DFT results

| formula | symmetry | functional | density of states within about 0.4 eV of the Fermi energy [states/eV per atom] |
|---|---|---|---|
| CaZnGe | P6_3/mmc, hexagonal | r²SCAN | 0.233 |